DFT results

Within SevenNet-0+D3(BJ) (machine-learned potential), WSTe [R3m] (+2% biaxial strain in the (0001) plane, other dimensions held) is found to have an energy difference ΔE with respect to the unstrained lattice of 8.219 meV per atom and a mean in-plane stress σ∥ (positive = tensile) of 3.075 GPa.

GaAl4N5 [Imm2] (+1% uniaxial strain along [100]) was studied in r²SCAN, where its energy difference ΔE with respect to the unstrained lattice equals 0.986 meV per atom and its longitudinal stress in uniaxial tension (+) or compression (−) equals 3.257 GPa.